With r2SCAN+rVV10, we obtain for a freestanding (100)-oriented Hf0.5Zr0.5O2 thin film 6 cation layers thick, cut from the ferroelectric orthorhombic Pca2_1 phase (polar axis c, Hf and Zr in alternate planes, 1×2 cell, bare, doped with 1 La for Hf and 1 F for O per 51 Å² cell, dopants in the second cation layer at the face with the lower vacuum level before doping) (remark: not checked against measurements) a solution energy (taking up hexagonal La2O3 and HF and giving off monoclinic HfO2 and H2O) of -0.709 eV per La and a change on doping in the vacuum-level step (face with the higher vacuum level before doping minus face with the lower vacuum level before doping) of -0.59 eV.